First-principles data

As4S3 (P21/m, no. 11) by DD-r²SCANH with spin-orbit coupling -> DD-r2SCANH minimum direct gap minus fundamental gap 0.14 eV
Ta2CuO6 (P21/c, no. 14) by DFT (r2SCAN) -> cell volume per atom 11 Å³/atom
Cu3PS4 (Pmn21, no. 31) by r²SCAN+rVV10 -> formation energy per atom -0.4 eV atom⁻¹
Sn2K2S3 (I213, no. 199) by r²SCAN+rVV10 -> cell volume per atom 31 Å³/atom